Computed values

| crystal | symmetry | case | theory | remark | result |
|---|---|---|---|---|---|
| monoclinic ordered Mg0.5Cd0.5Cl2 | C2/m | isolated sheet, 2 ML | r2SCAN+rVV10 | - | ionization potential 8.28 eV |
| trigonal intermetallic CoPdNi | P3m1 | (11-20) facet, 5.3 Å thin film | DFT-r2SCAN | - | D(E) averaged from about 0.2 eV below to about 0.2 eV above EF 0.889 states/eV per atom; spin polarization around the Fermi energy -69.23 %; highest spin moment of any atom 2.127 μB |
| monoclinic hafnium zirconium nitride Hf5ZrN6 | P2/m | neutral point defect V_Hf (site 3 of 3), 24-atom host supercell, chemical potentials taken from the elemental phases | PET-MAD-S 1.6 (machine-learned potential) | - | formation energy 1.76 eV |
| Pb2SSe | P4/nmm | (100) surface, 4.3 Å film | DFT-HSE06 | - | electron affinity 3.00 eV |
| B31 nickel monosilicide | - | (001) facet, 13.7 Å thin film | DFT (LDA) | - | γ_surf 2.22 J m-2 |
| Ga2AlP2As | P3m1 | (11-20) surface, 7.8 Å film | DFT-PBEsol | - | theoretical energy gap 1.09 eV |
| monoclinic Cs2Ag4Cl4IBr | Pm | - | DFT-PBEsol | - | isotropic shear modulus μ (Hill approximation) 4.05 GPa; Hill-averaged Young's modulus 10.65 GPa; highest phonon frequency at q = 0 for the cell used in the calculation 220.8 cm^-1; mixing enthalpy with respect to P21/m CsAg2Cl2I and P21/m CsAg2Cl2Br 0.888 meV/atom; Poisson's ratio (Hill) 0.316; polycrystalline longitudinal sound velocity 1.795 km s⁻¹ |
| rock-salt InN | Fm-3m | neutral N vacancy, 32-atom cell, In-rich | revPBE | doubtful: it includes the strain energy of another functional's geometry | formation energy 1.93 eV |
| rhombohedral In3Ga2P2As3 | R3m | - | DFT-r2SCAN | - | hole effective mass (harmonic mean over directions) 0.123 mₑ |
| TaW | Cmmm | - | DFT-PBE | - | V/N 17.0 Å3/atom |
| cubic ordered Al0.75Ga0.25N | Pm-3m | point defect C_N (next to 6 Al), on 1 of 16 sublattice sites | DFT-PBEsol | - | ΔE_sub 4.41 eV |
| InAl3C3 | P-6m2 | - | PBE+D3 | doubtful: it includes the strain energy of another functional's geometry | formation enthalpy 0.28 eV/atom |